Calculated properties

According to vdW-DF3-opt1, HgMg3O4 [P-43m, cubic] has an elastic constant C44 of 52.19 GPa, a ν_H of 0.366, a longitudinal sound speed in the polycrystalline material of 5.434 km/s, a transverse sound velocity v_t of the polycrystalline aggregate of 2.500 km/s and a θ_D from the mean sound velocity of 355.2 K.
At the MACE-MPA-0 (machine-learned potential) level, Al5CuTi4 [P-6m2, hexagonal] shows an elastic constant C44 of 78.55 GPa, a ν_H of 0.302, a longitudinal sound speed in the polycrystalline material of 6.496 km/s, a transverse sound velocity v_t of the polycrystalline aggregate of 3.458 km/s and a θ_D from the mean sound velocity of 457.3 K.
According to MACE-MPA-0+D3(BJ) (machine-learned potential), AgBGeO4 [I-4, tetragonal] has an elastic constant C44 of 24.27 GPa, a ν_H of 0.373, a longitudinal sound speed in the polycrystalline material of 5.643 km/s, a transverse sound velocity v_t of the polycrystalline aggregate of 2.540 km/s and a θ_D from the mean sound velocity of 370.4 K.
At the PET-OMat-S (machine-learned potential) level, VZr3P4 [P3m1, trigonal] shows an elastic constant C44 of 120.4 GPa, a ν_H of 0.260, a longitudinal sound speed in the polycrystalline material of 6.754 km/s, a transverse sound velocity v_t of the polycrystalline aggregate of 3.848 km/s and a θ_D from the mean sound velocity of 490.7 K.
According to SevenNet-0 (machine-learned potential), TaCrAs2 [P-3m1, trigonal] (remark: doubtful: it relaxed to a cell whose proportions differ from the given one's by over 8%) has an elastic constant C44 of 96.80 GPa, a highest Gamma-point phonon wavenumber of the calculated cell of 233.1 cm⁻¹, a ν_H of 0.342, a longitudinal sound speed in the polycrystalline material of 3.998 km/s, a transverse sound velocity v_t of the polycrystalline aggregate of 1.958 km/s and a θ_D from the mean sound velocity of 253.6 K.
According to PET-OMAD-S (machine-learned potential), Nb3TiC2Sn2 [P3m1, trigonal] has an elastic constant C44 of 95.85 GPa, a ν_H of 0.278, a longitudinal sound speed in the polycrystalline material of 5.630 km/s, a transverse sound velocity v_t of the polycrystalline aggregate of 3.122 km/s and a θ_D from the mean sound velocity of 417.3 K.
According to PBEsol, InMgSrLa [F-43m, cubic] has an elastic constant C44 of 33.76 GPa, a polarization-averaged intraband plasma energy of 2.346 eV, a mean ρ_0 × λ over crystal directions of 35.47 10⁻¹⁶ Ω m², a ν_H of 0.252, a longitudinal sound speed in the polycrystalline material of 3.626 km/s and a transverse sound velocity v_t of the polycrystalline aggregate of 2.089 km/s.
At the PET-OMAD-S (machine-learned potential) level, Cu5Ag [R32, rhombohedral] shows an elastic constant C44 of 41.90 GPa, a ν_H of 0.364, a longitudinal sound speed in the polycrystalline material of 4.674 km/s, a transverse sound velocity v_t of the polycrystalline aggregate of 2.159 km/s and a θ_D from the mean sound velocity of 313.8 K.
According to MACE-MPA-0+D3(BJ) (machine-learned potential), AlSbSiSe [P3m1, trigonal] has an elastic constant C44 of 8.73 GPa and a ν_H of 0.261.
At the PET-OMAD-S+D3(BJ) (machine-learned potential) level, Sr2SI2 [R-3m] shows an elastic constant C44 of 11.94 GPa and a ν_H of 0.267.
At the PET-MAD-S 1.6 (machine-learned potential) level, Mg5Se2Te3 [R3m, rhombohedral] shows an elastic constant C44 of 13.14 GPa, a ν_H of 0.330, a longitudinal sound speed in the polycrystalline material of 4.079 km/s, a transverse sound velocity v_t of the polycrystalline aggregate of 2.056 km/s and a θ_D from the mean sound velocity of 219.4 K.
At the PET-OMAD-S (machine-learned potential) level, ScY2CuN [P4/mmm, tetragonal] shows an elastic constant C44 of 52.34 GPa, a ν_H of 0.244, a longitudinal sound speed in the polycrystalline material of 5.608 km/s, a transverse sound velocity v_t of the polycrystalline aggregate of 3.261 km/s and a θ_D from the mean sound velocity of 403.4 K.
According to MACE-MPA-0 (machine-learned potential), Sn2HgMgAs4 [I-4, tetragonal] has an elastic constant C44 of 16.58 GPa, a ν_H of 0.372, a longitudinal sound speed in the polycrystalline material of 3.425 km/s, a transverse sound velocity v_t of the polycrystalline aggregate of 1.546 km/s and a θ_D from the mean sound velocity of 168.8 K.
At the PET-OMAD-S (machine-learned potential) level, scandium(III) telluride (Sc2Te3) [R-3c, rhombohedral] shows an elastic constant C44 of 31.45 GPa, a ν_H of 0.276, a longitudinal sound speed in the polycrystalline material of 3.820 km/s, a transverse sound velocity v_t of the polycrystalline aggregate of 2.125 km/s and a θ_D from the mean sound velocity of 228.6 K.
At the PET-MAD-S 1.6 (machine-learned potential) level, Zn3Be2Se4Te [R3m, rhombohedral] shows an elastic constant C44 of 31.33 GPa, a ν_H of 0.261, a longitudinal sound speed in the polycrystalline material of 4.615 km/s, a transverse sound velocity v_t of the polycrystalline aggregate of 2.626 km/s and a θ_D from the mean sound velocity of 311.9 K.
At the Stillinger-Weber (force field) level, Zn7HgS8 [P3m1, trigonal] shows an elastic constant C44 of 20.84 GPa, a ν_H of 0.370, a longitudinal sound speed in the polycrystalline material of 4.747 km/s, a transverse sound velocity v_t of the polycrystalline aggregate of 2.157 km/s and a θ_D from the mean sound velocity of 264.9 K.